Computed values

When TaRb₃S₄ (P4̄2₁c) is calculated with r²SCAN+rVV10, the ρ_calc is 3.68 g/cm³, the energy above the lowest-energy combination of other phases is 35 meV/atom and the atomization energy per atom is 4.36 eV/atom. When Mo₃S₆Br₂ (Amm2) is calculated with r²SCAN+D4, the ρ_calc is 4.11 g/cm³ and the energy above the lowest-energy combination of other phases is 70 meV/atom. When Re₂VSi₂ (I4/mmm) is calculated with r2SCAN, the ρ_calc is 11.97 g/cm³, the energy above the lowest-energy combination of other phases is -6 meV/atom, the atomization energy per atom is 6.27 eV/atom and the total density of states (TDOS) at EF is 0.37 per eV per atom. We ran optB86b-vdW on BiTiO3Br (C2/m) and found that its ρ_calc is 6.24 g/cm³ and its energy above the lowest-energy combination of other phases is 41 meV/atom. We ran r2SCAN on V₄Rh₃InO₁₆ (P2/m) and found that its ρ_calc is 4.95 g/cm³ and its atomization energy per atom is 5.41 eV/atom. When Ni₃Sc₂ (Immm) is calculated with r2SCAN, the ρ_calc is 5.93 g/cm³, the energy above the lowest-energy combination of other phases is 56 meV/atom, the atomization energy per atom is 4.83 eV/atom and the total density of states (TDOS) at EF is 1.08 per eV per atom. We ran PBEsol on NdAsO₄ (I4₁/amd) and found that its ρ_calc is 5.52 g/cm³. When La9InN6 (Cmmm) is calculated with PBE, the ρ_calc is 6.67 g/cm³, the atomization energy per atom is 5.58 eV/atom and the total density of states (TDOS) at EF is 0.52 per eV per atom.